When Ce incorporated on the Al sublattice (CeAl) in aluminum nitride (AlN) (net charge +1 e) is calculated with r2SCAN, the off-centre shift of cerium relative to the lattice site is 0.06 Å. When Ce on C's site in C (space group Fd-3m) (neutral) is calculated with r2SCAN, the off-centre shift of cerium relative to the lattice site is 0.00 Å.